{"formula": "Sr3NiIr2O9", "sg": "P-3m1", "xc": "r2SCAN+U", "electrons per atom (filled shells, Ni 3d)": 8.1, "band centre from the Fermi level (filled shells, Ni 3d) [eV]": -4.03, "electrons per atom (filled shells, Ir 5d)": 6.3, "band centre from the Fermi level (filled shells, Ir 5d) [eV]": -4.94, "electrons per atom (filled shells, O 2p)": 5.1, "band centre from the Fermi level (filled shells, O 2p) [eV]": -3.90}